Computed values

* tetragonal SnS2 (I-42d, no. 122), (110) facet, 7.8-Å-thick slab: DFT-r2SCAN electron affinity χ 4.75 eV [measured: SnS2 (P-3m1): electron affinity 4.16 eV (single crystal, 300 K, slight surface contamination, possible band bending, XPS and IPES)]
* cubic In (Im-3m, no. 229), (111) facet, 14.3-Å-thick slab: PBE+D3(BJ) (remark: doubtful) mean density of states in a window of roughly ±0.2 eV centred on E_F 0.428 states/eV per atom
* SrZn2N2 (P-3m1), (11-20) surface, 7.1 Å film: DFT-PBE surface energy per unit area 0.98 J/m^2
* monoclinic ScInN2 (Pm, no. 6), neutral nitrogen self-interstitial, 24-atom simulation cell, with respect to the elemental phases: DFT (LDA) (remark: doubtful: it includes the strain energy of another functional's geometry) defect formation energy 2.12 eV
* orthorhombic SnGeS2 (Pmc2_1, no. 26), sheet, 2-layer-thick film: DFT (LDA) (remark: doubtful) electron affinity χ 3.52 eV
* trigonal SiGe (P3m1, no. 156), neutral germanium-on-silicon antisite defect (site 1 of 4), Ge-rich limit, 32-atom supercell: PET-OMat-S (machine-learned potential) defect formation energy 0.05 eV
* AuCuIn4 (I422): DFT-PBEsol cell length a 6.781 Å, cell parameter along the c axis 5.309 Å, ρ_calc 9.792 g/cm^3, mean NN distance 2.808 Å, minimum atomic pair distance r_min 2.654 Å
* monoclinic SnGeSi (Cm, no. 8), (010) facet, slab thickness 6.3 Å, H-passivated: DFT-PBE E_vac − E_VBM 4.77 eV
* BeZn4Se5 (I-4m2): DFT-PBE harmonic mean of the directional hole effective masses 0.267 mₑ, arithmetic mean of the Voigt and Reuss shear moduli 30.45 GPa, aggregate Young's modulus Y (VRH) 78.29 GPa, C11 107.5 GPa, C12 26.59 GPa
* orthorhombic In2GaAsSb2 (Imm2, no. 44), (010) facet, 20.2-Å-thick slab: RPBE E_vac − E_VBM 4.33 eV
* triclinic YLaSiGeO7 (P1, no. 1): DFT-PBE CBM effective mass 0.50 mₑ
* rutile VO2 (P4_2/mnm, no. 136), (001) facet, 5.6-Å-thick slab: MACE-MPA-0 (machine-learned potential) surface energy per unit area 1.13 J/m^2
* m-HfO2, (001) facet, 5.2-Å-thick slab: DFT (LDA) (remark: doubtful: it includes the strain energy of another functional's geometry) surface energy per unit area 1.71 J/m^2
* rhombohedral Al8P6SbAs (R3m, no. 160): WC (remark: doubtful: it includes the strain energy of another functional's geometry) mixing energy relative to Al4P3As and Al4P3Sb in the R3m structure 2.432 meV/atom
* trigonal InAl2N3 (P3m1, no. 156): BLYP (remark: doubtful: it includes the strain energy of another functional's geometry) E_form -0.86 eV atom⁻¹
* trigonal K2NaCl3 (P-3m1, no. 164), cadmium at the sodium position, on 1 of 4 sublattice sites: revPBE (remark: doubtful: a missing or small moment may come from starting with too little spin, or none) theoretical largest energy gap near the Fermi level 3.155 eV, theoretical HOMO-LUMO energy gap ΔE_HL 0.000 eV
* CdZn3S4, (11-20) film, ~8 Å thick, indexed on the ordered crystal's axes, outermost S replaced by Se: DFT-r2SCAN E_vac − E_VBM 6.39 eV
* tetragonal Co3Ni (P4/mmm, no. 123), (110) facet, 6.9-Å-thick slab: vdW-DF-cx work function φ 4.41 eV
* HfTaSe3Te (Pm), neutral Se vacancy (site 4 of 6), 24-atom cell, from the pure elements: DFT-PBE (remark: doubtful: it includes the strain energy of another functional's geometry) defect formation energy 3.45 eV
* Sb2Te3 (R-3m), sheet, 2 layers: r2SCAN+rVV10 electron affinity χ 4.23 eV
* hexagonal VMoN2 (P6_3/mmc, no. 194), (10-10) facet, 9.7-Å-thick slab: DFT-r2SCAN (remark: doubtful: it includes the strain energy of another functional's geometry) surface energy per unit area 2.78 J/m^2
* rhombohedral ZrTiN2 (R-3m, no. 166), (11-20) facet, 9.3-Å-thick slab: DFT-PBEsol surface energy per unit area 2.78 J/m^2
* Pt4GeSi3 (P21/m): DFT-PBEsol mean density of states in a window of roughly ±0.4 eV centred on E_F 0.258 states/eV per atom
* orthorhombic NiIrSi2 (Pmn2_1, no. 31), (100) facet, 6.9-Å-thick slab: DFT-r2SCAN work function φ 4.95 eV